HSE06 run on zinc-blende GaP (F-43m), Zr atom occupying a Ga lattice site (Zr(Ga)), charge -1, spin 1, about Td symmetry, nucleus: Ga with 4 P at 2.35 to 2.36 Å, 7.72 Å from the atom with the most spin, mean of 12 alike (remark: the isotropic part lacks core polarization) finished: principal value of A(⁶⁹Ga) closest to zero = 4.66 MHz, intermediate-magnitude principal value of the ⁶⁹Ga hyperfine tensor = 4.69 MHz, ⁶⁹Ga A-tensor eigenvalue of largest magnitude = 5.20 MHz
HSE06 run on β-Ga2O3 (C2/m), Li atom occupying a Ga lattice site (Li(Ga)), charge -1, spin 1/2, on the Ga site with 4 O at a mean 1.84 Å, about Cs symmetry, nucleus: Ga with 6 O at 1.84 to 2.13 Å, 4.3 Å from the atom with the most spin, mean of 2 alike (remark: the isotropic part lacks core polarization) finished: principal value of A(⁶⁹Ga) closest to zero = -2.81 MHz, intermediate-magnitude principal value of the ⁶⁹Ga hyperfine tensor = -3.33 MHz, ⁶⁹Ga A-tensor eigenvalue of largest magnitude = -3.60 MHz
HSE06 run on wurtzite GaN (P63mc), Mn on Ga's site next to P on N's site, charge +1, spin 3/2, about Cs symmetry, nucleus: Ga with 4 N at 1.93 to 1.98 Å, 3.28 Å from the atom with the most spin, mean of 2 alike (remark: the isotropic part lacks core polarization) finished: principal value of A(⁶⁹Ga) closest to zero = 27.0 MHz, intermediate-magnitude principal value of the ⁶⁹Ga hyperfine tensor = 27.2 MHz, ⁶⁹Ga A-tensor eigenvalue of largest magnitude = 32.2 MHz
HSE06 run on zinc-blende GaAs (F-43m), Ti on Ga's site, charge 0, spin 1/2, about D2d symmetry, nucleus: Ga with 4 As at 2.45 to 2.46 Å, 4.01 Å from the atom with the most spin, mean of 4 alike (remark: the isotropic part lacks core polarization) finished: principal value of A(⁶⁹Ga) closest to zero = -0.42 MHz, intermediate-magnitude principal value of the ⁶⁹Ga hyperfine tensor = 1.41 MHz, ⁶⁹Ga A-tensor eigenvalue of largest magnitude = 1.63 MHz
HSE06 run on rutile SnO2 (P42/mnm), In atom occupying a Sn lattice site next to a Ga atom occupying a Sn lattice site (In(Sn)–Ga(Sn)), charge -1, spin 1/2, about Cs symmetry, nucleus: Ga with 6 O at 1.91 to 2.13 Å, part of the defect, 2.13 Å from the atom with the most spin (remark: the isotropic part lacks core polarization) finished: principal value of A(⁶⁹Ga) closest to zero = -35.3 MHz, intermediate-magnitude principal value of the ⁶⁹Ga hyperfine tensor = -35.9 MHz, ⁶⁹Ga A-tensor eigenvalue of largest magnitude = -36.2 MHz